Simulation summary

Formula, Space group, System, Theory, Remark, Result
Co5Pt2, "C2/m, #12", -, HSE06, doubtful: it includes the strain energy of another functional's geometry, ΔHf -0.31 eV/atom
LaFAt2, "R3m, #160", "atomically thin sheet, 4-layer-thick film", PET-MAD-S 1.6+D3(BJ) (machine-learned potential), -, cleavage energy Ecl 0.30 J m-2
Cu2HgGeS3Se, "Cm, #8", "I substituting for Se (I_Se), substituted fraction x = 1/4", PET-OMat-S (machine-learned potential), -, substitution energy 0.79 eV
VRhAs(100), "Pnma, #62", 9.1 Å slab, PBEsol, -, E_surf 1.85 J m-2
Nb4InGaB2, "P-6m2, #187", "neutral B vacancy defect (Vac_B), supercell size: 32 atoms", r²SCAN, -, mean radial displacement of the defect's first coordination shell (positive outward) -0.002 Å; maximum displacement of a host atom from its unrelaxed position 0.033 Å
La3CrO, "Pm-3m, #221", -, MACE-MPA-0 (machine-learned potential), -, compression modulus 49 GPa
TaNb6Ru7, "C2/m, #12", -, r²SCAN, -, shortest interatomic contact 2.522 Å
ZrRh3Ge2(10-10), "P6_3/mmc, #194", 11.0 Å slab, HSE06, doubtful: it includes the strain energy of another functional's geometry, E_surf 2.08 J m-2